{"compound": "interstitial O in a stack of amorphous HfO2 between TiN(111) electrodes with 5.2 more O per nm²", "system": "2.5 Å inside the electrode from interface 1, 8.6×10¹³ per cm²", "method": "r2SCAN", "remark": "one site in one model; only metastable here", "length of the O atom's shortest bond, to Ti [Å]": 1.88, "Bader charge of the O atom [e]": -1.21}
{"compound": "O on N's site in a stack of monoclinic ZrO2(010) between TiN(001) electrodes with 5.5 more O per nm²", "system": "in the electrode's outer plane at interface 1, at a site bonded to 5 Ti, 9.2×10¹³ per cm²", "method": "r2SCAN", "remark": "one site in one model", "length of the O atom's shortest bond, to Ti [Å]": 2.07, "Bader charge of the O atom [e]": -1.36}
{"compound": "substitutional O_N in a TiN(111)/o-Hf₀.₅Zr₀.₅O₂/TiN(111) stack", "system": "3.5 Å inside the electrode from interface 1, at a site bonded to 6 Ti, 6.3×10¹³ per cm²", "method": "r2SCAN", "remark": "one site in one model", "length of the O atom's shortest bond, to Ti [Å]": 2.21, "Bader charge of the O atom [e]": -1.45}